First-principles data

Crystal & Space group & Case & Functional & Remark & WF [eV] & experiment \\
\hline
Li$_{2}$ZnGe(110) surface & F-43m & 6.5 Å thin film & DFT (LDA) & - & 3.8 & - \\
CoNiSi4 & C2/m & (100) surface, 12.3 Å film & DFT (PBEsol) & - & 4.9 & - \\
CuO & P42/mmc & (101) surface, 7.7 Å film & DFT (PBE) & - & 5.4 & CuO (tenorite, C2/c): work function = 5.3 eV \\
R8 elemental silicon(10-11) surface & R-3 & H-terminated 19.6 Å slab & WC & - & 4.1 & - \\
ScNb(11-20) surface & P-6m2 & 6.1 Å thin film & DFT (PBE) & - & 3.1 & - \\
ScInN$_{2}$(110) surface & P4/mmm & 6.8 Å thin film & DFT (LDA) & - & 4.2 & - \\
IrPd & R-3m & (11-20) surface, 9.5 Å film & DFT (PBE) & - & 4.8 & - \\
PtCrSb$_{2}$(10-10) surface & P-3m1 & 3.6 Å thin film & DFT (PBE) & - & 4.7 & - \\
B1 zirconium monocarbide(110) surface & - & 11.6 Å thin film & DFT (LDA) & - & 3.8 & ZrC (Fm-3m): work function = 3.94 eV (thermionic emission) \\
TaNbAl$_{6}$(010) surface & C2/m & 9.6 Å thin film & vdW-DF & - & 4.1 & - \\
Fe2PBr & P4mm & sheet, 4 layers & DFT (LDA) & doubtful & 4.2 & - \\
NbP & I41md & (100) surface, 10.0 Å film & WC & - & 4.6 & - \\
WMo(100) surface & Cmmm & 4.8 Å thin film & rev-vdW-DF2 & - & 4.4 & - \\
Au & Fm-3m & (111) surface, 14.4 Å film & DFT (r2SCAN) & - & 5.2 & work function = 5.26 eV (fcc, single crystal, (111) face) \\
HfTiSi$_{2}$(100) surface & Pmn2$_{1}$ & 9.2 Å thin film & DFT (PBEsol) & - & 3.8 & - \\
CoFe & Pm-3m & (110) surface, 9.9 Å film & DFT (PBEsol) & - & 5.0 & - \\